Computed values

compound; space group; case; method; remark; result
Sc3Ru2Ir; P4/mmm; neutral Ir-on-Sc antisite (next to 8 Ru), 24-atom cell; DFT-r2SCAN; -; "mean outward relaxation of the nearest neighbours around the defect -0.049 Å; maximum change in position of a host atom 0.051 Å"
Ba₂AlSiP; P1̄; P_Al⁰ defect, 30 atoms per supercell; DFT-PBEsol; -; "mean outward relaxation of the nearest neighbours around the defect -0.102 Å; maximum change in position of a host atom 0.236 Å"
MnFe₁₄Ge; Cmmm; V_Fe⁰ defect (site 6 of 6), 32 atoms per supercell; DFT-r2SCAN; doubtful: the result may have an error that comes from the set-up or the analysis; mean outward relaxation of the nearest neighbours around the defect -0.052 Å
Ti₂Ir₆B; Fm3̄m; V_Ir⁰ defect, 36 atoms per supercell; DFT-r2SCAN; -; "mean outward relaxation of the nearest neighbours around the defect -0.541 Å; maximum change in position of a host atom 0.541 Å"
SrLaCoH₆; F4̄3m; V_La⁰ defect, 36 atoms per supercell; DFT-PBEsol; -; "mean outward relaxation of the nearest neighbours around the defect 0.111 Å; maximum change in position of a host atom 0.150 Å"
In₆P₂AsSb₃; Pm; Sb_In⁰ defect (site 6 of 6), 24 atoms per supercell; DFT-r2SCAN; -; "mean outward relaxation of the nearest neighbours around the defect 0.098 Å; maximum change in position of a host atom 0.350 Å"
GaAl₂As₂Sb; Imm2; V_As⁰ defect, 30 atoms per supercell; DFT-r2SCAN; -; "mean outward relaxation of the nearest neighbours around the defect -0.194 Å; maximum change in position of a host atom 0.489 Å"
Rh6B2Sn3Bi2; P-62m; neutral B vacancy (site 2 of 2), 26-atom cell; DFT-r2SCAN; -; "mean outward relaxation of the nearest neighbours around the defect 0.036 Å; maximum change in position of a host atom 0.127 Å"
ZrVNi; Amm2; neutral vanadium on the Ni site (next to 2 Ni, 4 V and 6 Zr), 36 atoms per supercell; DFT-r2SCAN; -; "mean outward relaxation of the nearest neighbours around the defect 0.014 Å; maximum change in position of a host atom 0.126 Å"
CrVP₂O₈F₂; P1̄; v_P⁰ defect, 28 atoms per supercell; DFT-HSE06; -; "mean outward relaxation of the nearest neighbours around the defect 0.221 Å; maximum change in position of a host atom 0.412 Å"
La₃Sn₄Bi; I4/mcm; Sn_Bi⁰ defect, 32 atoms per supercell; DFT-r2SCAN; -; "mean outward relaxation of the nearest neighbours around the defect -0.026 Å; maximum change in position of a host atom 0.026 Å"
InGa₂P₃; P2; V_P⁰ defect (next to 3 Ga and 1 In), 24 atoms per supercell; DFT-r2SCAN; -; "mean outward relaxation of the nearest neighbours around the defect -0.125 Å; maximum change in position of a host atom 0.824 Å"
V2CSi; P63/mmc; neutral Si vacancy, 32-atom cell; DFT-r2SCAN; -; "mean outward relaxation of the nearest neighbours around the defect 0.017 Å; maximum change in position of a host atom 0.078 Å"
MgPt₃; Pm3̄m; V_Pt⁰ defect, 32 atoms per supercell; DFT-r2SCAN; -; "mean outward relaxation of the nearest neighbours around the defect -0.043 Å; maximum change in position of a host atom 0.100 Å"
Nb₁₄WPt; Cmmm; V_Nb⁰ defect (site 3 of 6), 32 atoms per supercell; DFT-r2SCAN; -; "mean outward relaxation of the nearest neighbours around the defect -0.066 Å; maximum change in position of a host atom 0.090 Å"
MnPdO₄; C2/m; V_O⁰ defect (next to 2 Mn and 1 Pd), 36 atoms per supercell; r2SCAN+rVV10; not the ground state; "mean outward relaxation of the nearest neighbours around the defect 0.024 Å; maximum change in position of a host atom 0.117 Å"
BiSb₂Te₃; P3̄m1; V_Te⁰ defect (next to 3 Sb), 48 atoms per supercell; r2SCAN+D3(BJ); -; "mean outward relaxation of the nearest neighbours around the defect -0.129 Å; maximum change in position of a host atom 0.164 Å"
TaWMoSe₆; Cm; V_Se⁰ defect (site 4 of 6), 27 atoms per supercell; r2SCAN+rVV10; -; "mean outward relaxation of the nearest neighbours around the defect 0.123 Å; maximum change in position of a host atom 0.272 Å"
ZrNb₄CrC₆; P2/m; V_Nb⁰ defect (site 2 of 2), 24 atoms per supercell; DFT-r2SCAN; not the ground state; "mean outward relaxation of the nearest neighbours around the defect 0.043 Å; maximum change in position of a host atom 0.145 Å"
Hf₂TaS₄Se₂; P3m1; V_S⁰ defect (site 2 of 4), 36 atoms per supercell; r2SCAN+rVV10; -; "mean outward relaxation of the nearest neighbours around the defect 0.420 Å; maximum change in position of a host atom 0.454 Å"
Rh₃Cu₅; R3̄m; V_Cu⁰ defect (site 3 of 3), 32 atoms per supercell; DFT-r2SCAN; -; "mean outward relaxation of the nearest neighbours around the defect -0.021 Å; maximum change in position of a host atom 0.025 Å"
CaMnIn₅; P4/mmm; V_Ca⁰ defect, 28 atoms per supercell; DFT-r2SCAN; -; "mean outward relaxation of the nearest neighbours around the defect -0.095 Å; maximum change in position of a host atom 0.143 Å"
ordered YHf₀.₅Zr₀.₅N₂; P2/m; Y_Hf⁰ defect, 32 atoms per supercell; DFT-r2SCAN; -; "mean outward relaxation of the nearest neighbours around the defect 0.097 Å; maximum change in position of a host atom 0.101 Å"
Rh2Ni5Al7; P2/m; neutral Al vacancy (site 1 of 4), 28-atom cell; DFT-r2SCAN; -; "mean outward relaxation of the nearest neighbours around the defect -0.016 Å; maximum change in position of a host atom 0.056 Å"
ScAgZrS₄; Imma; V_Zr⁰ defect, 28 atoms per supercell; DFT-r2SCAN; -; "mean outward relaxation of the nearest neighbours around the defect 0.061 Å; maximum change in position of a host atom 0.187 Å"
Ca4MgAg3; P4/mmm; neutral Ag vacancy (site 3 of 3), 32-atom cell; DFT-r2SCAN; -; "mean outward relaxation of the nearest neighbours around the defect 0.016 Å; maximum change in position of a host atom 0.016 Å"
TaWS2Se2; R3m; neutral S vacancy (next to 3 W), 24-atom cell; r2SCAN+rVV10; -; "mean outward relaxation of the nearest neighbours around the defect -0.033 Å; maximum change in position of a host atom 0.062 Å"
MgCuSnS₄; Imma; S_Cu⁰ defect, 28 atoms per supercell; DFT-r2SCAN; doubtful: the cell, or its vacuum, may be too small for this result; "mean outward relaxation of the nearest neighbours around the defect 0.304 Å; maximum change in position of a host atom 0.705 Å"
Cd₂ZnSSe₂; Pm; V_Zn⁰ defect (next to 2 S and 2 Se), 48 atoms per supercell; DFT-r2SCAN; -; "mean outward relaxation of the nearest neighbours around the defect -0.011 Å; maximum change in position of a host atom 0.176 Å"
AgCuIn₄; Cccm; Ag_Cu⁰ defect, 36 atoms per supercell; DFT-r2SCAN; -; "mean outward relaxation of the nearest neighbours around the defect 0.065 Å; maximum change in position of a host atom 0.076 Å"
HfAt4; P-1; neutral Hf vacancy, 30-atom cell; r2SCAN+D3(BJ); -; "mean outward relaxation of the nearest neighbours around the defect -0.029 Å; maximum change in position of a host atom 2.380 Å"
SnGe₂Si₄; Imm2; Ge_Sn⁰ defect (next to 2 Ge and 2 Si), 28 atoms per supercell; DFT-r2SCAN; -; "mean outward relaxation of the nearest neighbours around the defect -0.131 Å; maximum change in position of a host atom 0.134 Å"